With HSE06 hybrid DFT, we obtain for the (100) facet of silver aluminum sulfide (AgAlS2) [Pna2_1, no. 33] (6.6 Å film) a valence band maximum below the vacuum level of 6.24 eV.
With DFT-LDA, we obtain for a 2D form of ordered BiSbS0.5Te2.5 [Cm, no. 8] (2 layers) a theoretical lowest direct band-gap energy E_dir of 0.455 eV.
With PET-OMat-S (machine-learned potential), we obtain for Co2AgAl [P-6m2, no. 187] a volume per atom of 13.4 A^3/atom.
With HSEsol, we obtain for the (100) surface of Bi2SSe2 [Pnma] (11.5 Å film) a theoretical lowest direct band-gap energy E_dir of 1.676 eV.